Pb<sub>2</sub>CdSeTe<sub>2</sub> [I4mm] | r²SCAN+rVV10 | calculated E<sub>g</sub>: 0.00 eV